Computed values

[harmonic transition-state theory on RPBE//rev-vdW-DF2] elementary step SiH₄* → SiH₃* + H* on F-covered Mo(110) with 7.1 preadsorbed F atoms per nm², surface cell area 1.12 nm² (remark: the layer rearranges into a higher form than its reference, and a lower one may exist; an adsorbed state may be short-lived; it may split as it lands): 200 °C forward rate constant, log10(k/s⁻¹) = 12.7, 300 °C forward rate constant, log10(k/s⁻¹) = 12.7, 400 °C forward rate constant, log10(k/s⁻¹) = 12.8
[harmonic transition-state theory on r2SCAN+rVV10//rev-vdW-DF2] the reaction CH2NHC* → CHNHC* + H* on Ru(10-11) (remark: the same calculation in rev-vdW-DF2 missed its lab check on barriers): 200 °C forward rate constant, log10(k/s⁻¹) = 10.7, 300 °C forward rate constant, log10(k/s⁻¹) = 11.1, 400 °C forward rate constant, log10(k/s⁻¹) = 11.4, lg(k_rev/s⁻¹) at 300 °C, site-normalised, unit coverages = 6.7
[harmonic transition-state theory on RPBE//rev-vdW-DF2] CHCCHC* dissociation to CCHCC* + H* at the (211) surface of iridium: 200 °C forward rate constant, log10(k/s⁻¹) = 2.6, 300 °C forward rate constant, log10(k/s⁻¹) = 4.5, 400 °C forward rate constant, log10(k/s⁻¹) = 5.9, lg(k_rev/s⁻¹) at 300 °C, site-normalised, unit coverages = 4.9
[harmonic transition-state theory on RPBE//rev-vdW-DF2] AlH₂I* dissociation to AlH₂* + I* on the RhAl(110) surface exposing both Al and Rh (remark: a bond is so stretched that an adsorbate may be little more than its pieces; the barrier may be far too high, as the path may not begin at the reactant's lowest pose; the saddle is mainly another motion than the bond's breaking): 200 °C forward rate constant, log10(k/s⁻¹) = 4.6, 300 °C forward rate constant, log10(k/s⁻¹) = 5.9, 400 °C forward rate constant, log10(k/s⁻¹) = 6.8